DFT results

crystal  space group  system  functional  remark  result
CuPtCd4  P4/mmm  -  r²SCAN+SOC  -  near-Fermi-level density of states (DOS, window half-width ≈ 0.4 eV) 0.379 states/eV per atom
tetragonal Al4AuAg3  No. 107  -  DFT (PBEsol)  -  near-Fermi-level density of states (DOS, window half-width ≈ 0.4 eV) 0.254 states/eV per atom; maximum phonon frequency at Γ (simulation cell) 311.2 cm-1
triclinic W5Ta  No. 2  -  HISS+SOC  -  near-Fermi-level density of states (DOS, window half-width ≈ 0.4 eV) 0.209 states/eV per atom
tetragonal Ta3Ti3C4N2  No. 99  -  SG4  -  near-Fermi-level density of states (DOS, window half-width ≈ 0.4 eV) 0.345 states/eV per atom
tetragonal ZnCo2V  No. 139  -  DFT (PBEsol)  -  near-Fermi-level density of states (DOS, window half-width ≈ 0.4 eV) 0.838 states/eV per atom; spin polarization around the Fermi energy 33.74 %; maximum phonon frequency at Γ (simulation cell) 284.2 cm-1; largest atomic spin magnetic moment 0.524 μ_B
hexagonal Al3NiTa2  No. 194  -  DFT (r2SCAN)  -  near-Fermi-level density of states (DOS, window half-width ≈ 0.4 eV) 0.415 states/eV per atom
Li3Cu2  Fmmm  -  r²SCAN+SOC  -  near-Fermi-level density of states (DOS, window half-width ≈ 0.4 eV) 0.336 states/eV per atom
triclinic Al2IrTi2  No. 2  -  v2-sregTM  -  near-Fermi-level density of states (DOS, window half-width ≈ 0.4 eV) 0.736 states/eV per atom
MgHg3O4  Cmmm  -  r²SCAN+D3(BJ)  -  near-Fermi-level density of states (DOS, window half-width ≈ 0.4 eV) 0.121 states/eV per atom
BaLaZn3In  P3m1  -  HSE12  -  near-Fermi-level density of states (DOS, window half-width ≈ 0.4 eV) 0.507 states/eV per atom; Voigt–Reuss–Hill shear modulus 18.04 GPa; E_Hill 46.93 GPa; maximum phonon frequency at Γ (simulation cell) 164.6 cm-1; Poisson's ratio (Hill) 0.301; polycrystalline longitudinal elastic wave velocity vl 3.299 km/s
monoclinic PbGe2  No. 8  -  DFT (r2SCAN)  -  near-Fermi-level density of states (DOS, window half-width ≈ 0.4 eV) 0.104 states/eV per atom
TaNbTiSnS8  P-1  -  r²SCAN+rVV10  -  near-Fermi-level density of states (DOS, window half-width ≈ 0.4 eV) 0.414 states/eV per atom
tetragonal In2Hf  No. 123  -  DFT (LDA)  -  near-Fermi-level density of states (DOS, window half-width ≈ 0.4 eV) 0.696 states/eV per atom
Zr8CuAgGa2  P422  -  DFT (PBEsol)  -  near-Fermi-level density of states (DOS, window half-width ≈ 0.4 eV) 1.094 states/eV per atom; Voigt–Reuss–Hill shear modulus 34.56 GPa; E_Hill 94.33 GPa; maximum phonon frequency at Γ (simulation cell) 275.9 cm-1; mixing enthalpy with respect to I422 Zr4CuGa and I422 Zr4AgGa -0.208 meV per atom; Poisson's ratio (Hill) 0.365
B2 rhodium aluminide  -  -  DFT (PBEsol)  -  near-Fermi-level density of states (DOS, window half-width ≈ 0.4 eV) 0.333 states/eV per atom
cubic AlY3N  No. 221  -  hybrid DFT (HSE06)  -  near-Fermi-level density of states (DOS, window half-width ≈ 0.4 eV) 0.341 states/eV per atom; maximum phonon frequency at Γ (simulation cell) 432.9 cm-1
ScRh2Ge2  I4/mmm  -  DFT (PBEsol)  -  near-Fermi-level density of states (DOS, window half-width ≈ 0.4 eV) 0.485 states/eV per atom
rhombohedral In2B5N6P  No. 160  -  r²SCAN+SOC  -  near-Fermi-level density of states (DOS, window half-width ≈ 0.4 eV) 0.123 states/eV per atom
ZrNi2B2  I4/mmm  -  OFR2  -  near-Fermi-level density of states (DOS, window half-width ≈ 0.4 eV) 0.570 states/eV per atom
cubic SnMn4Mg  No. 216  -  hybrid DFT (HSE06)  -  near-Fermi-level density of states (DOS, window half-width ≈ 0.4 eV) 0.807 states/eV per atom
tetragonal PtNiIr10  No. 139  -  r²SCAN+rVV10  -  near-Fermi-level density of states (DOS, window half-width ≈ 0.4 eV) 1.031 states/eV per atom; mixing enthalpy with respect to P4/mmm Ir5Pt and P4/mmm Ir5Ni 1.651 meV per atom
In2AsN  P4/mmm  -  HISS  -  near-Fermi-level density of states (DOS, window half-width ≈ 0.4 eV) 0.277 states/eV per atom; maximum phonon frequency at Γ (simulation cell) 272.4 cm-1
rhombohedral SnIn5Ni6  No. 155  +1.5% shear strain between [0001] and [1-100]  HSE03  -  near-Fermi-level density of states (DOS, window half-width ≈ 0.4 eV) 0.375 states/eV per atom; total energy per atom referenced to zero strain 0.559 meV per atom; shear component of the stress tensor 0.722 GPa
ZrGa2Al3  P-4m2  -  hybrid DFT (HSE06)  -  near-Fermi-level density of states (DOS, window half-width ≈ 0.4 eV) 0.306 states/eV per atom; maximum phonon frequency at Γ (simulation cell) 329.2 cm-1
NiIn2  Fm-3m  -  MS2  doubtful  near-Fermi-level density of states (DOS, window half-width ≈ 0.4 eV) 0.413 states/eV per atom
monoclinic Cd2CoO3  No. 9  -  optB86b-vdW  not the ground state  near-Fermi-level density of states (DOS, window half-width ≈ 0.4 eV) 0.451 states/eV per atom; spin polarization around the Fermi energy -85.53 %; largest atomic spin magnetic moment 2.533 μ_B
HfZr3Ta4N4  I4mm  -  DFT (r2SCAN)  -  near-Fermi-level density of states (DOS, window half-width ≈ 0.4 eV) 0.423 states/eV per atom; maximum phonon frequency at Γ (simulation cell) 580.8 cm-1; mixing enthalpy with respect to P4/nmm ZrTaN and P4/nmm HfTaN 1.010 meV per atom
orthorhombic Y2ZnMg3Si4  No. 69  -  DFT (LDA)  -  near-Fermi-level density of states (DOS, window half-width ≈ 0.4 eV) 0.304 states/eV per atom
Ti3ZnAl2  P4/mmm  -  r²SCAN+SOC  -  near-Fermi-level density of states (DOS, window half-width ≈ 0.4 eV) 0.848 states/eV per atom
tetragonal Co2VNbTi8  No. 139  -  DFT (r2SCAN)  -  near-Fermi-level density of states (DOS, window half-width ≈ 0.4 eV) 1.468 states/eV per atom
Sc3Hf2AlRh6  Immm  -2.4% biaxial strain in the (010) plane  DFT (PBEsol)  -  near-Fermi-level density of states (DOS, window half-width ≈ 0.4 eV) 0.574 states/eV per atom; total energy per atom referenced to zero strain 2.273 meV per atom; ⟨σ∥⟩ (tension positive) -0.289 GPa
orthorhombic Ga2ScLa  No. 65  -  hybrid DFT (HSE06)  -  near-Fermi-level density of states (DOS, window half-width ≈ 0.4 eV) 0.453 states/eV per atom